Calculated properties

r2SCAN+rVV10 predicts that bis(cyclopentadienyl)ruthenium adsorbed on SiO2(101) (α-cristobalite, 4.9 surface Cl/nm²) (1.63 nm² supercell) has a change in the cell's dipole moment on adsorption (positive if its positive end points outward) of 0.06 e Å, a ΔE_ZPE of adsorption of 0.02 eV and an entropy of adsorption in the harmonic approximation at 250 °C and 1 bar of -159 J/(mol K).
r2SCAN+rVV10 predicts that H2O adsorbed on a full inhibitor layer of methanethiol (bound by MeSH + OH* → CH3S* + H2O; 3.3 per nm²) on amorphous HfO2 surface with an OH density of 6.7 nm⁻² (1.19 nm² supercell) (remark: one patch of a glass that a learned potential made) has a change in the cell's dipole moment on adsorption (positive if its positive end points outward) of 0.05 e Å and a ΔE_ZPE of adsorption of 0.10 eV.
r2SCAN+rVV10 predicts that H2O adsorbed on a full inhibitor layer of methanethiol (bound by MeSH → CH3S* + ½ H2; 6.3 per nm²) on clean ruthenium (0001) surface (1.57 nm² supercell) has a change in the cell's dipole moment on adsorption (positive if its positive end points outward) of -0.09 e Å, an adsorption-induced change in work function, ΔW of 0.10 eV, a ΔE_ZPE of adsorption of 0.07 eV and an entropy of adsorption in the harmonic approximation at 250 °C and 1 bar of -130 J/(mol K).
r2SCAN+rVV10 gives tricarbonyl(2,3-dimethylbutadiene)ruthenium adsorbed on O-covered TiN(111) (1 ML O in the sites the next N layer would occupy), 1/3 of the O carrying H (0.93 nm² supercell) a change in the cell's dipole moment on adsorption (positive if its positive end points outward) of -0.39 e Å, an adsorption-induced change in work function, ΔW of 0.77 eV and a ΔE_ZPE of adsorption of 0.02 eV.
r2SCAN+rVV10 gives H2O adsorbed on a full inhibitor layer of CF3COOH (bound by CF3COOH → C2O2F3* + ½ H2; 6.1 per nm²) on clean copper (111) surface (1.48 nm² supercell) (remark: includes a rearrangement of the surface) a change in the cell's dipole moment on adsorption (positive if its positive end points outward) of 0.13 e Å, an adsorption-induced change in work function, ΔW of -0.16 eV, a ΔE_ZPE of adsorption of 0.11 eV and an entropy of adsorption in the harmonic approximation at 250 °C and 1 bar of -159 J/(mol K).
r2SCAN+rVV10 predicts that Mo(CO)6 adsorbed on θ-TaN(0001) slab with a complete layer of NH sitting where the next N atoms would be (0.89 nm² supercell) has a change in the cell's dipole moment on adsorption (positive if its positive end points outward) of -0.10 e Å, an adsorption-induced change in work function, ΔW of 0.21 eV, a ΔE_ZPE of adsorption of 0.01 eV and an entropy of adsorption in the harmonic approximation at 250 °C and 1 bar of -164 J/(mol K).
r2SCAN+rVV10 gives (1-ethyl-1,4-cyclohexadiene)(ethylbenzene)ruthenium adsorbed on amorphous Si2N2O substrate exposing 1.7 NH2, 3.4 OH and 3.4 NH sites per square nanometer (1.18 nm² supercell) (remark: one patch of a glass that a learned potential made; the slab has a lower form) a change in the cell's dipole moment on adsorption (positive if its positive end points outward) of 0.15 e Å, a ΔE_ZPE of adsorption of 0.03 eV and an entropy of adsorption in the harmonic approximation at 250 °C and 1 bar of -198 J/(mol K).
r2SCAN+rVV10 predicts that H2 adsorbed on hydroxylated monoclinic ZrO2(-111), with 4.5 bridging OH per nm², carrying the product of Ru(acac)2(CO)2 → Ru(acac)(CO)2* + acac* (1.33 nm² supercell) (remark: the precursor's own reaction is doubtful) has a change in the cell's dipole moment on adsorption (positive if its positive end points outward) of -0.02 e Å, a ΔE_ZPE of adsorption of 0.05 eV and an entropy of adsorption in the harmonic approximation at 250 °C and 1 bar of -71 J/(mol K).